Simulation summary

According to r2SCAN+D3, amorphous Se44As27Sb18Si11 (remark: a learned potential made the glass) has a formation energy of -0.134 eV/atom.

At the r2SCAN+rVV10 level, amorphous Si0.57Al0.26Zr0.11B0.06O0.83N0.68 (remark: a learned potential made the glass) shows a density of 3.138 g/cm³, a Young's modulus of 153 GPa, a mean coordination of the cations of 4.20, a mean bond length of 1.783 Å and a formation energy of -2.14 eV/atom.

According to r²SCAN, amorphous Ti13Te87 oxide (remark: a learned potential made the glass) has a static dielectric constant of 26.9.

At the r2SCAN+rVV10 level, amorphous C33N27Si40 (ρ = 2.444 g/cm³) (remark: a learned potential made the glass) shows a Young's modulus of 183 GPa, a mean coordination of 3.37, a mean bond length of 1.792 Å, a formation energy of -0.160 eV/atom and a pressure of -6.3 GPa.

At the r2SCAN with HSE06's shift level, amorphous HfO2-Ta2O5-SiO2 (molar ratio 79.6:7.5:12.9) (remark: a learned potential made the glass) shows a calculated Tauc gap of 4.95 eV and a refractive index at 633 nm of 2.042.

At the r2SCAN+rVV10 level, amorphous Si0.84Ba0.06B0.05La0.05O1.33N0.37 (remark: a learned potential made the glass) shows a density of 2.886 g/cm³, a Young's modulus of 80.9 GPa, a mean coordination of the cations of 4.25, a mean bond length of 1.839 Å and a formation energy of -2.53 eV/atom.

According to r²SCAN, amorphous Zr0.67Hf0.33O2 (remark: a learned potential made the glass) has a static dielectric constant of 23.4.

According to r2SCAN with HSE06's shift, amorphous In2O3-SnO2-Ga2O3 (40.9 mol% In2O3 and 10.6 mol% Ga2O3, balance SnO2) (remark: a learned potential made the glass) has a refractive index at 633 nm of 2.082.